Calculated properties

## Bi1 Sb1 Sc8 Te6 in Fmm2, #42, under uniaxial strain of -2% in the [010] direction
DFT-r2SCAN results
V/N: 26.0 Å³ per atom

## ordered Cd₀.₇₅Zn₀.₂₅Se in R3m, #160
Stillinger-Weber (force field) results
V/N: 26.3 Å³ per atom

## B1 Ga3 N2 P2 in P3m1, #156
SevenNet-l3i5 (machine-learned potential) results
V/N: 13.6 Å³ per atom

## Ag2 Co2 In3 Sb3 in P3m1, #156, at p = 2 GPa
DFT-r2SCAN results
V/N: 20.8 Å³ per atom

## ordered Mg₀.₅Hg₀.₅Se₀.₅Te₀.₅ in P3m1, #156
PET-MAD-S 1.6 (machine-learned potential) results
V/N: 31.3 Å³ per atom

## Fe2 Ge2 Mg2 N1 in C2/m, #12
DFT-PBEsol results
V/N: 14.1 Å³ per atom

## B20 RuGe in P2₁3, #198, under uniaxial strain of +1.5% in the [001] direction
DFT-r2SCAN results
V/N: 14.4 Å³ per atom

## Pt3 S5 Se5 Sn2 in P3m1, #156
rev-vdW-DF2 results
V/N: 21.3 Å³ per atom

## Al1 Ga4 In1 N6 in Cmmm, #65, under uniaxial strain of -0.8% in the [001] direction
rev-vdW-DF2 results
V/N: 10.2 Å³ per atom

## S2 Se2 Sn1 Zr1 in Cm, #8, (010) in-plane biaxial strain of -1.5%
DFT-r2SCAN results
V/N: 25.1 Å³ per atom

## InSnBi in Pnma
DFT-r2SCAN results
V/N: 29.4 Å³ per atom

## Bi2 Lu1 Y1 in P4/mmm, #123
DFT-r2SCAN results
V/N: 30.7 Å³ per atom